Computed values

We ran r2SCAN+rVV10 on monoclinic TlSr2BiS4 (P21/m) and found that its net magnetic moment μ is 0.00 Bohr magnetons per atom. When tetragonal LiMgBN2 (I-4m2) is calculated with HSE06, the net magnetic moment μ is 0.00 Bohr magnetons per atom. We ran r2SCAN on BaCd2PbBi (Cmcm) and found that its net magnetic moment μ is 0.00 Bohr magnetons per atom. When tetragonal NaMg2AgP (P4/nmm) is calculated with r2SCAN+rVV10, the net magnetic moment μ is 0.00 Bohr magnetons per atom. When cubic AcNi2 (Fd-3m) is calculated with r2SCAN, the net magnetic moment μ is 0.00 Bohr magnetons per atom. When monoclinic SnP2S6 (C2) is calculated with r2SCAN+rVV10, the net magnetic moment μ is 0.00 Bohr magnetons per atom. When orthorhombic SrCu2O2 (Fmmm) is calculated with r2SCAN, the net magnetic moment μ is 0.00 Bohr magnetons per atom. We ran r2SCAN on cubic LuCuSn (F-43m) and found that its net magnetic moment μ is 0.00 Bohr magnetons per atom.